titanium digermanide (Cmcm, orthorhombic) / r2SCAN / density: 6.65 g/cm³ / energy above competing phases: 39 meV/atom / cohesive energy: 4.55 eV/atom / states at Fermi level: 0.26 per eV per atom [experiment: TiGe2 (TiSi2 type, Fddd): density 6.69 g/cm³ (X-ray)]
Mn₂CrAl (Fm-3m, cubic) / r2SCAN / density: 5.42 g/cm³ / energy above competing phases: -2 meV/atom / cohesive energy: 3.56 eV/atom / states at Fermi level: 0.70 per eV per atom
Pb₂Lu₂Bi₄O₁₁ (Cm, monoclinic) / r²SCAN+U / density: 9.37 g/cm³ / energy above competing phases: 71 meV/atom
ZrWTeO8 (P2) / r2SCAN / density: 6.19 g/cm³ / energy above competing phases: 30 meV/atom / cohesive energy: 5.70 eV/atom
K₃NaIr₈Zn₄Ge₈ (P4mm, tetragonal) / r²SCAN+rVV10 / density: 9.09 g/cm³ / energy above competing phases: 31 meV/atom / cohesive energy: 4.63 eV/atom / states at Fermi level: 0.31 per eV per atom
CsSi₂₁As₃ (P-31m, trigonal) / r2SCAN / density: 2.83 g/cm³ / energy above competing phases: 44 meV/atom / cohesive energy: 4.35 eV/atom / states at Fermi level: 0.16 per eV per atom
NaCo₃O₆ (C2/m, monoclinic) / r²SCAN+U+rVV10 / density: 4.42 g/cm³ / energy above competing phases: 45 meV/atom
Zr2TiSi4SbSe (Amm2) / r2SCAN / density: 5.68 g/cm³ / energy above competing phases: 19 meV/atom / cohesive energy: 5.21 eV/atom / states at Fermi level: 0.21 per eV per atom
KWO₃ (Pn-3, cubic) / r2SCAN / density: 6.35 g/cm³ / energy above competing phases: 77 meV/atom / cohesive energy: 5.72 eV/atom
TlReTcO8 (P-1) / r²SCAN+rVV10 / density: 5.66 g/cm³ / energy above competing phases: 29 meV/atom / cohesive energy: 5.07 eV/atom
Zr₁₀ON₁₀ (P3, trigonal) / r2SCAN / density: 6.83 g/cm³ / energy above competing phases: 49 meV/atom / cohesive energy: 7.14 eV/atom / states at Fermi level: 0.23 per eV per atom
Sc₃SbS₆ (C2/m, monoclinic) / r²SCAN+rVV10 / density: 3.32 g/cm³ / energy above competing phases: 49 meV/atom / cohesive energy: 5.08 eV/atom